Simulation summary

| Crystal | Space group | System | Functional | Remark | Result |
|---|---|---|---|---|---|
| Nb2Ge | I4/mcm | Hf substituting for Nb, 1 in 16 | HSEsol | - | DOS near EF (about ±0.4 eV) 0.515 states/eV per atom |
| LaYPdCu | F-43m | (110) surface, 5.0 Å film | HSE06 | doubtful: it includes the strain energy of another functional's geometry | specific surface energy 0.79 J m-2 |
| Zr5Rh2Pt | Fmmm | neutral Pt-on-Zr antisite (15-fold site), 32-atom cell | r²SCAN | - | DOS near EF (about ±0.4 eV) 0.930 states/eV per atom |
| PtAgF4 | Fmmm | Rh-for-Pt substitution, 1 in 4 | r²SCAN | - | DOS near EF (about ±0.4 eV) 0.793 states/eV per atom; electron spin polarization in an energy window around EF -24.32 %; net spin magnetization integrated over the cell 3.581 μ_B; largest local spin magnetic moment μ_spin 1.622 μ_B |
| Ca2Pd4ZnGe3 | P-4m2 | In-for-Pd substitution (site 1 of 3), 1 in 16 | GGA-PBEsol | - | DOS near EF (about ±0.4 eV) 0.483 states/eV per atom |
| (010)-oriented BaTeI surface | Immm | 6.5 Å film | GGA-PBEsol | - | electron affinity χ 3.14 eV |
| Be2Zn3SSe4 | I-4m2 | (100) surface, 7.6 Å film | HISS | - | calculated Eg 3.62 eV |
| Ru2Rh3Pt2 | C2/m | - | PET-OMAD-S (machine-learned potential) | - | formation energy from the elements 0.01 eV/atom |
| AlInGa2O6 | P31 | - | r²SCAN | - | absorption edge at α = 10 μm⁻¹ 4.290 eV; reflectance (589 nm) 7.924 %; refractive index at a wavelength of 589 nm 1.784; imaginary part of the refractive index at 589 nm 0.000; refractive index at a wavelength of 193 nm 1.765; imaginary part of the refractive index at 193 nm 0.427 |
| Rb2NaCuF6 | Fm-3m | - | PBEsol+DMFT | - | largest long-lived d-shell local moment in the paramagnetic state 1.801 μ_B; largest instantaneous d-electron local moment 1.847 μ_B |
| (100)-oriented CaMgGa2Al surface | I-4m2 | 8.5 Å film | r²SCAN+rVV10 | - | specific surface energy 1.14 J m-2 |
| SrCa2PbTe4 | P2/m | Bi-for-Te substitution (next to 3 Ca, 1 Pb and 2 Sr), 1 in 16 | HSE06 | doubtful: the k-mesh, or the interpolation on it, may be too coarse | calculated widest band gap in the vicinity of the Fermi level 1.644 eV; calculated occupied-unoccupied gap 0.000 eV; largest local spin magnetic moment μ_spin 0.320 μ_B |
| ordered PbTe0.875Se0.125 | Fmm2 | - | r²SCAN | - | volume per atom 34.5 Å³/atom |
| Ta2Te3 | P21/m | - | r²SCAN | - | DOS near EF (about ±0.4 eV) 0.358 states/eV per atom |
| Ti5TaCo6 | - | slab model of the (010) surface, about 12 Å thick ({110} on the underlying cubic axes) | BLYP | - | total magnetic moment per atom 0.17 μ_B/atom |
| (010)-oriented TaSn2 surface | Fddd | 4.9 Å film | r²SCAN+SOC | - | DOS near EF (about ±0.2 eV) 0.680 states/eV per atom |